Simulation summary

Task: estimate the MACE-MPA-0 (machine-learned potential) result for GeSi3C3Sn in R3m.
Answer: V/N 14.2 Å^3/atom

Task: estimate the rev-vdW-DF2 result for a sheet of CuSnO2 in P4mm (1L nanosheet) (remark: doubtful).
Answer: E_vac − E_F 5.27 eV

Task: estimate the DFT-PBE result for SrZn13 in Fm-3c.
Answer: D(E) averaged from about 0.4 eV below to about 0.4 eV above E_F 0.158 states/eV per atom

Task: estimate the DFT-PBEsol result for the (001) face of rock-salt lead sulphide (film 12.0 angstroms in thickness).
Answer: electron affinity 3.31 eV
Experimentally, PbS (Fm-3m) has an electron affinity of 4.6 eV (300 K).

Q: What does DFT-PBEsol give for a F atom occupying an O lattice site (FO) (2-fold site) in BiSi2NbO8 in I-4m2 (substitution level 1/24)?
A: The unit-cell parameter a is 6.870 angstrom, the cell length c is 5.972 angstrom, the mean nearest-neighbor distance d_NN of the dopant site is 1.674 angstrom and the ΔV/V (per-atom volumes) is 1.792 %.

Task: estimate the DFT-PBE result for a neutral O vacancy in Co3O4 in I41/amd (28-atom cell, Co-rich) (remark: doubtful: the cells may be in different spin or electronic states, so their differences needn't come from the stated change).
Answer: formation energy -1.33 eV

Task: estimate the DFT-PBE result for a Si atom occupying an Al lattice site (SiAl) (site 2 of 2) in NbNiAl2 in I-4m2 (substitution level 1/18).
Answer: D(E) averaged from about 0.4 eV below to about 0.4 eV above E_F 0.809 states/eV per atom

Q: What does DFT-PBE give for a sheet of MoSe2 (molybdenum(IV) selenide)?
A: The electron affinity is 3.71 eV.

Q: What does RPBE give for an O atom occupying a F lattice site (OF) (2-fold site) in Y4As3F3 in P2/m (x_O = 16.7%) (remark: doubtful)?
A: The net μ_spin per cell is 0.008 μB and the largest on-site spin moment is 0.001 μB.

Q: What does PBE+D3(BJ) give for a Bi atom occupying a Te lattice site (BiTe) in Sb2Se2Te in R-3m (substitution level 1/7)?
A: The substitutional energy is 1.08 eV.

Q: What does DFT (LDA) give for the (010) face of elemental gallium-I (film 3.9 angstroms in thickness) (remark: doubtful)?
A: The D(E) averaged from about 0.2 eV below to about 0.2 eV above E_F is 0.358 states/eV per atom.

Q: What does EAM (force field) give for the (010) surface of B33 ZrNi in Cmcm (15.0 Å film)?
A: The surface energy γ is 2.03 J/m^2.

Q: What does DFT-PBE give for a neutral vacancy on the S sublattice (VS) (next to 3 Hf) in HfMoS4 in P-6m2 (supercell of 24 atoms)?
A: The D(E) averaged from about 0.4 eV below to about 0.4 eV above E_F is 0.270 states/eV per atom.

Q: What does DFT-PBE give for InAlPSb in P3m1?
A: The lowest ω_opt(Γ) (< 0 if imaginary) is 48.81 1/cm.

Task: estimate the DFT-PBEsol result for AgInCuSn in Pmn21.
Answer: D(E) averaged from about 0.2 eV below to about 0.2 eV above E_F 0.357 states/eV per atom

Q: What does DFT-PBEsol give for the (100) face of TiTaGeSi3 in C2 (film 8.4 angstroms in thickness)?
A: The D(E) averaged from about 0.2 eV below to about 0.2 eV above E_F is 0.570 states/eV per atom.